Calculated properties

- rhombohedral Ga3Al2As4Sb (R3m), (0001) in-plane biaxial strain of +1.6%: LDA total energy per atom referenced to zero strain 5.681 meV atom⁻¹, mean in-plane stress σ∥ (positive = tensile) 2.359 GPa
- monoclinic Mn2PBr (Cm), uniaxial strain ε = -1% along [100]: GGA-PBE magnetic moment 0.0 Bohr magnetons per atom
- cubic Sr2InVO6 (Fm-3m), strained +0.75% in shear between [110] and [001]: GGA-PBEsol hole conductivity effective mass (directional harmonic mean) 1.171 m0, total energy per atom referenced to zero strain 0.149 meV atom⁻¹, shear component of the stress tensor 0.484 GPa
- tetragonal ScBa2TaO6 (P4/mmm): SevenNet-0 (machine-learned potential) bulk modulus K 141 GPa